The point defect Al_Ge in argutite (GeO₂) (charge 0, spin 1/2, about Cs symmetry, nucleus: O with 3 Ge at 1.89 to 1.90 Å, 2.66 Å from the atom with the most spin, mean of 2 alike) was studied in r2SCAN on HSE06 geometries, where its CQ(¹⁷O) equals 7.17 MHz and its atomic spin population (Voronoi partitioning) equals 0.031 electrons.

The point defect Cr_Hf in monoclinic HfO₂ (P2₁/c) (charge -2, spin 2, about C1 symmetry, nucleus: O with 3 Hf at 2.05 to 2.13 Å, 3.31 Å from the atom with the most spin) was studied in HSE06 (remark: the sign means little, as η is near 1), where its CQ(¹⁷O) equals -0.75 MHz and its η_EFG equals 0.99.

Within r2SCAN on HSE06 geometries, the point defect Li_Zn in InGaZnO₄ (P2/m) (Ga and Zn ordered in rows, charge 0, spin 1/2, about C1 symmetry, nucleus: O with 2 Ga at 1.86 to 2.12 Å and 2 Zn at 2.03 to 2.04 Å, 2.64 Å from the atom with the most spin) is found to have a CQ(¹⁷O) of -2.59 MHz and an atomic spin population (Voronoi partitioning) of 0.064 electrons.

The Hᵢ-V_O complex in zircon-type HfSiO₄ (charge -2, spin 1/2, about C1 symmetry, nucleus: O with 1 Si at 1.72 Å and 2 Hf at 2.09 to 2.21 Å, 3.79 Å from the atom with the most spin) was studied in r2SCAN on HSE06 geometries (remark: the sign means little, as η is near 1), where its CQ(¹⁷O) equals 2.59 MHz.

F on O's site next to interstitial H in α-quartz SiO2 (P3221) (charge +1, spin 1/2, about C1 symmetry, nucleus: O with 2 Si at 1.61 to 1.62 Å, 2.32 Å from the atom with the most spin) was studied in r2SCAN on HSE06 geometries (remark: this charge is never the stable one), where its CQ(¹⁷O) equals -5.09 MHz and its atomic spin population (Voronoi partitioning) equals 0.025 electrons.

N on O's site next to N on O's site in beta-Ga2O3 (C2/m) (charge -1, spin 1/2, on the O site with 3 Ga at a mean 1.87 Å and the O site with 3 Ga at a mean 1.87 Å, about C2h symmetry, nucleus: O with 4 Ga at 1.88 to 2.15 Å, 2.88 Å from the atom with the most spin, mean of 4 alike) was studied in DD-PBE0 on HSE06 geometries (remark: this charge is never the stable one; the sign means little, as η is near 1), where its CQ(¹⁷O) equals -2.12 MHz.

A vacancy of Mg in MgO (Fm-3m) (charge 0, spin 1, about D4h symmetry, nucleus: O with 5 Mg at 2.14 to 2.23 Å, with the most spin, mean of 2 alike) was studied in r2SCAN on HSE06 geometries (remark: HSE06, which gave the structure, may spread the hole too far), where its CQ(¹⁷O) equals -11.1 MHz and its atomic spin population (Voronoi partitioning) equals 0.609 electrons.

The Oᵢ-Oᵢ complex in monoclinic ZrO₂ (charge +1, spin 1/2, about C1 symmetry, nucleus: O with 1 O at 1.45 Å and 3 Zr at 2.19 to 2.30 Å, part of the defect, 4.73 Å from the atom with the most spin) was studied in r2SCAN on HSE06 geometries, where its CQ(¹⁷O) equals -17.6 MHz and its atomic spin population (Voronoi partitioning) equals 0.000 electrons.

Sn on Al's site in α-Al2O3 (R-3c) (charge 0, spin 1/2, about C3 symmetry, nucleus: O with 4 Al at 1.86 to 2.01 Å, 3.2 Å from the atom with the most spin, mean of 3 alike) was studied in r2SCAN on HSE06 geometries (remark: this charge is never the stable one), where its CQ(¹⁷O) equals 2.09 MHz and its atomic spin population (Voronoi partitioning) equals 0.013 electrons.

The Oᵢ-Ti_In complex in bixbyite In₂O₃ (Ia-3) (charge 0, spin 1/2, on the In site with 6 O at a mean 2.19 Å, about C1 symmetry, nucleus: O with 1 Ti at 2.10 Å, 3 In at 2.12 to 2.23 Å and 1 O at 2.40 Å, 2.4 Å from the atom with the most spin) was studied in PBEsol on HSE06 geometries (remark: this charge is never the stable one; the sign means little, as η is near 1), where its CQ(¹⁷O) equals -0.71 MHz.

Within PBEsol on HSE06 geometries, the point defect Oᵢ in hexagonal La₂O₃ (charge +1, spin 1/2, about Ci symmetry, nucleus: O with 1 O at 1.32 Å and 3 La at 2.55 to 2.60 Å, part of the defect and with the most spin, mean of 2 alike) (remark: this charge is never the stable one; the sign means little, as η is near 1) is found to have a CQ(¹⁷O) of 12.5 MHz.

Within r2SCAN on HSE06 geometries, a vanadium-for-zinc substitution in wurtzite ZnO (charge +2, spin 1/2, about Cs symmetry, nucleus: O with 1 V at 1.80 Å and 3 Zn at 2.10 to 2.17 Å, 1.8 Å from the atom with the most spin) is found to have a CQ(¹⁷O) of 0.73 MHz and an atomic spin population (Voronoi partitioning) of 0.002 electrons.

The point defect V_Y in cubic Y₂O₃ (charge +1, spin 1, on the Y site with 6 O at a mean 2.28 Å, about C1 symmetry, nucleus: O with 4 Y at 2.29 to 2.31 Å, 6.38 Å from the atom with the most spin, mean of 2 alike) was studied in r2SCAN on HSE06 geometries (remark: the state is in doubt), where its CQ(¹⁷O) equals 1.07 MHz and its atomic spin population (Voronoi partitioning) equals 0.023 electrons.

The point defect Nᵢ in HfZrO₄ (Pc) (polar orthorhombic phase, Hf and Zr in alternate (001) planes, charge -2, spin 1/2, about C1 symmetry, nucleus: O with 2 Zr at 2.03 to 2.61 Å and 2 Hf at 2.08 to 2.15 Å, 2.55 Å from the atom with the most spin) was studied in HSE06 (remark: this charge is never the stable one; the sign means little, as η is near 1), where its CQ(¹⁷O) equals 0.47 MHz and its η_EFG equals 1.